{"compound": "SiO2/Si3N4", "system": "O atom (bonded to 1 Si at 1.62 Å and 1 As at 1.90 Å with an angle of 119°; bonded to the added As; 0.8 Å into the amorphous Si3N4 from the interface) at a Si dangling bond (backed by two N and one O) with As in place of the Si (charge -2; at the interface) in a stack", "method": "HSE06 ΔSCF", "remark": "atoms' shifts narrowly missed their lab check; one small model of the interface", "ΔE_B(O 1s) relative to the same atom in the defect-free system [eV]": -2.64}
{"compound": "the gas-phase abstraction Cu(Me-amd) + CH3 → Cu(CH3NC(CH3)NCH2) + CH4", "system": "Me-amd: N,N'-dimethylacetamidinate", "method": "transition-state theory with Eckart tunneling on ωB97M-V//ωB97X-D3(BJ)", "remark": "not checked against measurements; overstated, as the saddle lies below the reactants", "log10 per-collision reaction probability (HPL, 100 °C)": -1.9, "log10 per-collision reaction probability (HPL, 200 °C)": -2.5, "log10 per-collision reaction probability (HPL, 300 °C)": -2.9, "log10 per-collision reaction probability (HPL, 400 °C)": -3.1}
{"compound": "a-InGaZnO (In:Ga:Zn = 1:3:6)", "system": "Zn atom (bonded to 4 O; 3.44 Å from the defect) at an O vacancy holding one H (charge +1; as H on metal; the missing O was bonded to 1 Ga and 3 Zn; nearest metals Ga at 1.7 Å, Zn at 2.0 Å, Zn at 2.1 Å, Zn at 2.6 Å and Zn at 3.4 Å)", "method": "LAK on r2SCAN geometries", "remark": "such values missed their lab check; a learned potential made the glass", "QCC C_Q for Zn-67 [MHz]": 17.7}
{"compound": "4H-CSi", "space_group": "P6_3mc", "system": "(V_C–F_C) defect complex, both defects at cubic (k) sites of the C sublattice, net magnetic moment 0 μB at q = +1 and 1 μB at q = 0, not the lowest-energy form but a metastable one at q = +1", "method": "HISS", "remark": "other motions may carry the capture; the carrier moves to other atoms on the way, and a lower barrier may exist; one vibration describes it poorly; such barriers missed their lab check, and real ones can be far lower", "Marcus activation energy for electron capture by the defect in charge state +1 [eV]": 0.12}
{"compound": "bimolecular gas-phase exchange CoCl2 + Si2H6 → CoHCl + SiH3SiH2Cl", "method": "transition-state theory with Eckart tunneling on ωB97M-V//ωB97X-D3(BJ)", "remark": "not checked against measurements", "log10 per-collision reaction probability (HPL, 100 °C)": -12.5, "log10 per-collision reaction probability (HPL, 200 °C)": -10.7, "log10 per-collision reaction probability (HPL, 300 °C)": -9.6, "log10 per-collision reaction probability (HPL, 400 °C)": -8.8}
{"compound": "acetylacetone (enol) adsorbed on α-quartz SiO2(0001) with 9.7 F per nm²", "system": "0.70 intact molecules per nm²", "method": "HSE06-D3//r2SCAN+rVV10", "remark": "not checked against measurements", "E_ad (negative values indicate attraction to the surface) [eV]": -0.38}
{"compound": "As_Ga near the interface of pseudomorphic In0.5Ga0.5As on InP(001)", "system": "5.2 Å into the In0.5Ga0.5As from interface 1, site bonded to 4 As", "method": "r²SCAN", "remark": "one site in one model; shallow levels aren't counted", "thermodynamically stable charge state for all Fermi levels in the In0.5Ga0.5As gap [e]": 1}
{"compound": "SiO2 on Si0.75Ge0.25(110) coherently strained to Si", "system": "Si dangling bond (backed by three Si, a centre of the Pb family) near the interface, 0.7 Å into the Si0.75Ge0.25 from interface 2, total charge -1, reaction: Si-H + H in a bond of the channel → bare Si + H2", "method": "r²SCAN", "remark": "one path at one site in one model; the bonds that change differ from those named; the same calculation in HSE06 missed its lab check", "energy of the initial state relative to the neutral dangling bond alone, H2 in the gas and an electron at the conduction edge of Si0.75Ge0.25 [eV]": 0.81, "energy of the final state relative to the neutral dangling bond alone, H2 in the gas and an electron at the conduction edge of Si0.75Ge0.25 [eV]": 0.62}
{"compound": "NH2 adsorbed on Si(111), with one F on each top Si atom", "system": "coverage 0.87 per nm², intact", "method": "ωB97M-V//r2SCAN+rVV10", "remark": "not checked against measurements; an idealized termination", "E_ad (negative values indicate attraction to the surface) [eV]": -1.86}
{"compound": "CMo", "space_group": "P-6m2", "system": "Y diffusing by the vacancy mechanism, substituting for Mo, as a complex with a vacant Mo site", "method": "r²SCAN", "remark": "not checked against measurements", "vacancy–solute binding energy, positive for attraction [eV]": 1.23}
{"compound": "gallium zinc oxide (amorphous, 1 Ga per 1 Zn)", "system": "O atom (neighbours Ga at 1.85 Å (which has 4 O), Ga at 1.88 Å (5 O), Zn at 1.95 Å (4 O)), quenched, defect-free, sample ID 1, 1 eV broadening applied, energy calibrant: measured ZnO peak", "method": "r2SCAN with a full core hole", "remark": "such values missed their lab check; a learned potential made the glass", "oxygen K-edge photoabsorption onset (defined by σ reaching 0.25 Mb) [eV]": 532.79, "center of mass of the O K-edge XAS spectrum between 528 and 548 eV [eV]": 538.98, "oxygen K-edge absorption peak energy (1st of 3 peaks) [eV]": 534.5, "O K-edge XAS peak position (peak 2 of 3) [eV]": 537.7, "hν at O K-edge XAS peak 3 of 3 [eV]": 540.0}
{"compound": "indium gallium oxide (amorphous, 3 In per 1 Ga)", "system": "O atom (of a hydroxyl; neighbours Ga at 1.94 Å (which has 4 O), In at 2.29 Å (5 O), In at 2.35 Å (6 O); H at 0.978 Å; 0.98 Å from the defect) at interstitial H (charge +1; as a hydroxyl; nearest metals Ga at 2.4 Å, In at 2.6 Å, In at 2.7 Å, In at 3.4 Å and In at 3.6 Å), 1 eV line broadening, absolute energy scale set by the measured peak of ZnO", "method": "LAK with a full core hole on r2SCAN geometries", "remark": "not checked against measurements; a learned potential made the glass", "O K-edge σ_abs at peak 1 of 3 [Mb]": 1.91, "σ_peak (O K-edge, 2nd of 3 peaks) [Mb]": 0.82, "O K-edge absorption cross section at the 3rd of 3 peaks [Mb]": 0.43}
{"compound": "fluorinated m-HfO2(-111) with 18.3 F/nm²", "system": "reaction Hf* + DME(g) → Hf(DME)* (DME = 1,2-dimethoxyethane) at a top Hf atom (originally bonded to 6 F; already out on the surface, 6.3 Å from its lattice site), on a reconstructed surface, cell area 1.31 nm²", "method": "HSE06-D3(BJ)//r2SCAN+rVV10", "remark": "not checked against measurements; includes a rearrangement of the surface; the surface has many rebuilt forms, and lower ones may exist; the surface is metastable, as it has a lower form", "ΔE_uptake of the ligand [eV]": -2.35}
{"compound": "breaking of the Si-N bond by F⁻(aq) in silicon nitride modeled as the cluster Si(OH)3-NHSiH3", "system": "with 6 extra explicit water molecules and 1 M etchant, via an associative route", "method": "PBE0-D3(BJ)/SMD//B3LYP-D4", "remark": "this method missed its lab check; in ωB97M-V/SMD it lies below a neighboring minimum, so is no barrier from that side", "G_rel of the 3rd TS (H transfer, T = 25 °C, zero at separated reactants) [kJ/mol]": 36.6, "relative Gibbs energy of TS4 (Si-N bond breaking, 25 °C, separated reactants set to zero) [kJ/mol]": 29.6}
{"compound": "indium gallium oxide (amorphous, 1 In per 1 Ga)", "system": "O atom (bonded to 1 In and 2 Ga; 2.69 Å from the defect) at an O vacancy with one H 3.2 Å away (charge -1; as H on metal; the missing O was bonded to 3 In and 1 Ga; the metals nearest to the vacant site are Ga at 1.7 Å, In at 1.8 Å, In at 2.5 Å, Ga at 3.6 Å and Ga at 3.7 Å)", "method": "LAK on r2SCAN geometries", "remark": "such values missed their lab check; a learned potential made the glass; metals trap two of the electrons, and in HSE06 such forms are almost never as stable as charge +1", "¹⁷O NMR quadrupolar coupling parameter C_Q [MHz]": 3.85}
{"compound": "zinc-blende InP", "space_group": "F-43m", "system": "(P_In–Mg_In) defect complex, charge +1, Cs symmetry, local vibrational mode: the 3rd highest of 12 found about its light atoms", "method": "PBEsol at r2SCAN's lattice", "remark": "further local modes may be missing", "harmonic mode frequency ω (64-site supercell, Brillouin zone sampled at one point) [cm^-1]": 364}